{"compound": "Br/Si(100), coverage 3.4 Br nm⁻², adsorbed on the clean p(2×2) buckled-dimer reconstruction", "system": "removal of one surface atom as SiBr(g), lateral cell area of 1.18 nm²", "method": "r²SCAN+rVV10", "remark": "not checked against measurements; an upper bound", "lowest removal energy found among the sites, with any ligands supplied by the surface [eV]": 6.08}